Simulation summary

When Pd4AuB (C2/m, no. 12) is calculated with isotropic Eliashberg theory in r²SCAN, the r2SCAN superconducting transition temperature from isotropic Eliashberg theory is 0.0 K.